First-principles data

Sc2In4TeS7 [Pm] by PET-OMAD-S (machine-learned potential) (remark: doubtful: it includes the strain energy of another functional's geometry) -> energy of mixing from ScIn2Te4 and ScIn2S4 in the R-3m structure 1.237 meV/atom